DFT (PBEsol) gives NdScNi₄ (F-43m) a mean linear thermal expansion at 300 K in the full quasi-harmonic approximation by PBEsol of 13.6 10⁻⁶/K and a share of the other modes' expansion at 300 K that stiffening modes cancel, by PBEsol of 0.0 %.